[r²SCAN+rVV10] a 4-layer stack of GaS in AbbA BccB CbbC BccB stacking, sites lettered from the bottom, anions in capitals (remark: not checked against measurements): proportion of the conduction-band-edge state localised in layer 1 from the bottom = 8 %, proportion of the conduction-band-edge state localised in layer 2 from the bottom = 36 %, proportion of the conduction-band-edge state localised in layer 3 from the bottom = 42 %, proportion of the conduction-band-edge state localised in layer 4 from the bottom = 14 %